First-principles data

Crystal & Space group & System & Theory & Remark & Result \\
\hline
RhCp(CO)2 adsorbed on Rh(111) precovered with 10.2 O per nm² & - & slab cell with a surface area of 1.57 nm² & optB88-vdW//rev-vdW-DF2 & the same calculation in rev-vdW-DF2 missed its lab check on clean surfaces & adsorption energy E_ads (negative = bound) -2.33 eV \\
bare Mo(110) surface & - & reaction Mo(CO)6 → Mo(CO)5* + CO* at a full inhibitor layer of 1,3-dimethylimidazol-2-ylidene (bound by IMe → C5H7N2* + ½ H2; 2.6 per nm²), in-plane cell area 1.54 nm² & optB88-vdW//r2SCAN+rVV10 & not checked against measurements; the inhibitors move aside, over an unknown barrier & ΔE_rxn (separated reactants → adsorbed products) -1.28 eV \\
SiMe2Cl2 adsorbed on α-cristobalite SiO2(101) with 4.9 single silanols per nm² & - & molecular adsorption, coverage 0.61 nm⁻² & rev-vdW-DF2//r2SCAN+rVV10 & the same calculation in r2SCAN+rVV10 missed its lab check & adsorption energy (negative if bound) -0.48 eV \\
(0001) surface of ruthenium with every fcc hollow occupied by one hydrogen atom & - & C atom (in CHF2; bonded to H and 2 F, and to Ru of the surface) of reacted CF2 (turned into CHF2 (with H from the slab, on Ru)), surface coverage 0.99 nm⁻² & RPBE ΔSCF on r2SCAN+rVV10 geometries & its lab check passed, but had no case like this; other products may be lower & binding energy of the C 1s photoemission line (zero at the Fermi level, calibrated using one measured line) 287.07 eV \\
dissociative electron attachment to gas-phase YCl3 yielding YCl2⁻ + Cl & - & - & B2GP-PLYP-D3(BJ)//ωB97X-D3(BJ) & not checked against measurements & 0 K thermochemical threshold energy 3.71 eV \\
non-defect Ga-O bond near the interface of a-InGa3Zn2O8 covered by a-HfO2 & - & 1.6 Å into the amorphous InGa3Zn2O8 from interface 2, total charge 0, reaction: among the atoms of Ga-O + H2, a step that breaks Ga-O, In-O, In-O, Hf-O, Hf-H and H-H and forms In-H, O-Hf and O-H & r2SCAN+rVV10 + transition-state theory with a kT/h prefactor & one path at one site in one model; a more direct path may be much lower; the reactants have a lower arrangement; not checked against measurements & log10 kf (kf in s⁻¹, ZPE-corrected) at 125 °C -1.5; log10 kf (kf in s⁻¹, ZPE-corrected) at 400 °C 4.6 \\
aqueous conversion of [Sb(H2SiO4)(OH)2(H2O)]⁻ (seesaw, singlet, ligand bound by 1 O, protonated at O ×2) to [Sb(H3SiO4)(OH)3]⁻ (seesaw, singlet, ligand bound by 1 O, protonated at O ×3) & - & balanced by liquid water; ligand, in any protonation state: silicate & LC-ωPBE-D3(BJ)/SMD//B3LYP-D4 with no outer waters & not checked against measurements & ΔG⦵ at 25 °C -5.2 kJ/mol \\
gaseous SnH2Et2 & - & name: diethyldihydridotin & ωB97M-V//ωB97X-D3(BJ) & not checked against measurements; the ion is at best metastable & adiabatic electron affinity (AEA) -0.65 eV; VDE (anion) 0.91 eV \\
R-type (parallel) bilayer InSe with the stacking sequence AbbA BccB & - & out-of-plane pressure of 4 GPa, stacking labeled bottom to top, anions in uppercase & HSE06 on r2SCAN+rVV10 geometries & not checked against measurements & computed bandgap energy 1.65 eV \\
clean Ge(001)-2×1 & - & band of the bend of GeH bonded to three Ge (2 modes per cell) at the reacting site after the step Si2H6(g) → Si2H5* + H* (at neighbouring atoms of two dimers in one row (bare Ge and bare Ge)), 2.6 nm² cell & r2SCAN+rVV10 & not checked against measurements; this method's intensities are noisy on Si and Ge, and weak ones by twofold or more; the product may have lower forms & per-cell infrared absorption intensity for light polarized normal to the surface 0.1 km/mol \\
dissociation of GeCl3Br into GeCl2Br and Cl in the gas phase & - & - & r2SCAN-D4//ωB97X-D3(BJ) & not checked against measurements & BDE(0 K) 3.63 eV \\
In-Ga-Zn oxide (amorphous, 3:1:1 metal atomic ratio) & - & In atom (neighbours O at 2.03, 2.03, 2.14, 2.23 and 2.23 Å; nearest metal Ga at 3.05 Å; 2.49 Å from the defect) at an O vacancy (charge +2; the missing O was bonded to 2 In and 2 Zn; nearest metals Zn at 2.2 Å, In at 2.4 Å, In at 2.5 Å, Zn at 2.7 Å and Ga at 3.4 Å) & r2SCAN & not checked against measurements; a learned potential made the glass; without the cell's charged background, about 0.2 eV higher per unit of positive charge; with the core hole its sign may differ & initial-state contribution to the In 1s binding energy shift from the average over In atoms in the defect-free film 0.35 eV; In 1s binding energy shift in the initial-state approximation, relative to the same atom without the defect 0.57 eV \\
gaseous Mg(CF3)2 & - & name: bis(trifluoromethyl)magnesium & ωB97M-V//ωB97X-D3(BJ) & - & F 2p contribution to the orbital from which the electron is removed in vertical ionisation 39 %; C 2p contribution to the orbital from which the electron is removed in vertical ionisation 31 %; C 2s contribution to the orbital from which the electron is removed in vertical ionisation 22 %; proportion of the orbital vacated on vertical ionisation lying outside the occupied shells of the free atoms 8 %; RMS radius of the vertically ionized orbital 2.4 Å \\
dissociative electron attachment to gas-phase TeCl(NH2) producing TeCl⁻ and NH2 & - & - & r2SCAN-D4//ωB97X-D3(BJ) & not checked against measurements & 0 K thermochemical threshold energy -0.01 eV \\
aqueous [Hf(C2O4)(OH)3(H2O)]⁻ ion & - & distorted octahedral, singlet, ligand bound by 2 carboxyl O; ligand, in any protonation state: oxalate & B3LYP-D4/C-PCM with no outer waters & - & length of the shortest bond between Hf and a carboxyl O of the ligand 2.198 Å; length of the longest hafnium–carboxyl oxygen bond 2.204 Å; length of the shortest Hf–OH bond 2.009 Å; longest Hf–O(hydroxide) bond length 2.015 Å; Hf–Ow bond distance 2.363 Å \\
interstitial O atom in the vicinity of the a-HfO2/a-InGaZn4O7 interface & - & 1.2 Å from interface 1 on the amorphous HfO2 side, bonded to 2 O when charged +2 and to 2 Hf + 1 Zn when charged -2, EF at the valence-band top of amorphous InGaZn4O7, relative to molecular O2 & r2SCAN & one site in one model; its depth differs with its charge; not checked against measurements & formation energy (q = +2) 0.12 eV \\
Ti(HCl)(NH2)Cl2* formation from Ti(NH3)Cl3* on N/Ti-terminated TiN(100) & - & - & harmonic transition-state theory on optB88-vdW//rev-vdW-DF2 & the same calculation in rev-vdW-DF2 missed its lab check on barriers; further bonds break past the saddle & log10 of the forward rate coefficient in s⁻¹ at 200 °C -4.5; log10 of the forward rate coefficient in s⁻¹ at 300 °C -1.4; log10 of the forward rate coefficient in s⁻¹ at 400 °C 0.8; log10(k_−1/s⁻¹), reverse step, T = 300 °C 9.0 \\
β-Ga2O3 & C2/m & vanadium (V, which isn't a vacancy) on Ga's site, on the 4i site with 6 O neighbours at a mean 2.00 Å & DD-RSH-CAM & - & d_min(V–O), q = -1 2.08 Å; distance of the V atom from the lattice site, charge -1 0.04 Å \\
β-Si3N4 & P6_3/m & oxygen–oxygen complex (O_i–O_i), C1 geometry, q = 0 & r2SCAN & further local modes may be missing & 2nd shortest O–Si bond length at the defect 1.603 Å; smallest bond length r(O–Si) at the defect centre 1.579 Å; length of the defect's N-N bond 1.244 Å; total spin magnetic moment 0 Bohr magnetons \\
the reaction CCNH* → CCN* + H* on Ni/Si-terminated NiSi(111) & - & - & rev-vdW-DF2 & this method missed its lab check & activation energy (Ea) relative to the adsorbed reactant state 1.37 eV \\
gaseous MoF2Cl & - & name: chlorodifluoromolybdenum & ωB97X-D3(BJ) & - & zero-point energy correction 0.138 eV \\
water-induced Si–C bond rupture in a low-κ organosilicate modeled as a Si(OH)2F-CH3 cluster in aqueous solution & - & in neat water with 3 additional explicit waters, direct route without adduct formation & PBE0-D3(BJ)/SMD//B3LYP-D4 & this method missed its lab check; the change with temperature is unreliable & common logarithm of the transition-state theory (TST) rate per bond per second in pure water at 80 °C -15.0; common logarithm of the transition-state theory (TST) rate per bond per second in pure water at 160 °C -11.6 \\
the aqueous reaction Si(CH3)2(OSiH3)2 + H2O → Si(OH)(CH3)2(OSiH3) + SiH3(OH) & - & undissociated molecules at 1 mol/L in pure water, no explicit solvent & ωB97M-V/C-PCM//B3LYP-D4 & checked against only a few measurements & reaction free energy at 25 °C 7.9 kJ/mol \\
polar orthorhombic (Pca21) ZrO2 with Ti on 6.25% of the cation sites & - & (001) film at 0% biaxial strain, one quasi-random Zr30Ti2O64 cell & HSE06 on r2SCAN+rVV10 geometries & not checked against measurements & computed bandgap energy (counting any defect levels) 4.68 eV \\